Crystal  Symmetry  Case  Theory  Remark  Result
Ca-Ta-Pd compound CaTaPd<sub>6</sub>  P4/mmm, #123  Cu substitutional on Pd (CuPd) (next to 4 Ca and 8 Pd), 1-in-24 replacement  HSE06 hybrid DFT  doubtful  mean density of states in a window of roughly ±0.4 eV centred on E<sub>F</sub> 0.145 states/eV per atom
Rh-Cu compound Rh<sub>4</sub>Cu<sub>5</sub>  I4/mmm, #139  neutral N interstitial defect (N<sub>i</sub>), in the rhodium-rich limit, using a cell of 27 atoms  rev-vdW-DF2  doubtful: it includes the strain energy of another functional's geometry  E<sub>form</sub> 1.5 eV
ordered ZrTa<sub>0.25</sub>Nb<sub>0.75</sub>N<sub>2</sub>  Amm2, #38  S substitutional on N (SN) (next to 3 Nb, 1 Ta and 2 Zr), 1-in-16 replacement  DFT (PBEsol)  -  mean density of states in a window of roughly ±0.4 eV centred on E<sub>F</sub> 0.396 states/eV per atom
MgMnP (magnesium manganese phosphide)  P4/nmm, #129  (100) facet, thickness t = 7.4 Å  DFT-LDA  doubtful: it includes the strain energy of another functional's geometry  surface formation energy 1.7 J/m²
M-type LuTaO4  C2/c  Zn substituting for Ta, 1 in 4  OFR2  -  net μ<sub>spin</sub> per cell 3 μB; maximum local spin moment 0.651 μB
Ba3MoO6  C2/m  -  WC  -  calculated largest gap near E<sub>F</sub> 1.892 eV; calculated ε(lowest unoccupied) − ε(highest occupied) 1.892 eV
PoGa2Se4  I4/m  (101) surface, 9.7 Å film  HSE06 hybrid DFT  -  mean nearest-neighbor separation 2.413 Å; slab thickness between the outermost nuclei 8.779 Å; minimum interatomic distance 2.301 Å
BiSbV<sub>2</sub>O<sub>8</sub>  Pnc2, #30  -  MACE-MPA-0 (machine-learned potential)  doubtful: the cell and its end members may not have kept one structure  alloy formation enthalpy from the Pbcn parent compounds BiVO<sub>4</sub> and SbVO<sub>4</sub> -7.114 meV/atom